First-principles data

PET-OMAD-S (machine-learned potential) gives LaSc2AlN4 (P2/m, monoclinic) (fixed YSc2AlN4 cell) a bulk elastic modulus of 215 GPa. HSE06@PBE gives sodalite-type Ca4Al6O13 a calculated energy band gap of 5.48 eV. LAK gives TiTaSi4 (P2_1/m, monoclinic) a calculated energy band gap of 0.00 eV. r2SCAN meta-GGA gives VTiSi2 (Cmmm) an average volume per atom of 13.6 Å^3/atom. DFT (PBEsol) predicts that Ca2RhO4 (Cmce) has an electronic density of states near the Fermi level (within about 0.4 eV) of 0.528 states/eV per atom, a spin polarisation near the Fermi level of -19.13 % and a max. atomic spin moment ms of 0.352 μB. r2SCAN meta-GGA gives Li3CrB2O6 (P2_1/c, monoclinic) a calculated gap between occupied and unoccupied bands at the sampled k-points (may overestimate the band gap, reported as 0 below 0.1 eV) of 2.95 eV. DFT-LDA predicts that SnCd3Se3Te (P4mm, tetragonal) has an enthalpy of formation of -0.38 eV/atom. GW (G0W0 from PBE) predicts that elpasolite Cs2LiLaCl6 (Fm-3m, cubic) (remark: doubtful: the result may have an error that comes from the set-up or the analysis) has a calculated energy band gap of 10.34 eV. HSE06@PBE gives Hf3ZrO8 (Amm2, orthorhombic) (+2.25% shear, axes [010] and [100]) a calculated energy band gap of 6.32 eV. DFT (PBE) predicts that LaYAl2O6 (R32, rhombohedral) (biaxial ε∥ = -1%, (0001) plane) has an a of 5.309 Å, a c lattice constant of 13.06 Å, a mass per unit volume of 5.902 g/cc, a mean nearest-neighbour distance of 1.991 Å, a smallest first-neighbour distance of lanthanum of 2.398 Å and a longest La–neighbour distance in the first coordination sphere of 2.398 Å. DFT (PBEsol) predicts that Rb2InAlSe4 (I-42m, tetragonal) (remark: without LO-TO splitting) has a highest-frequency Γ mode without LO–TO splitting of 346 cm-1. MACE-MPA-0 (machine-learned potential) predicts that TaNbCN (P-6, hexagonal) has an enthalpy of formation of -0.57 eV/atom.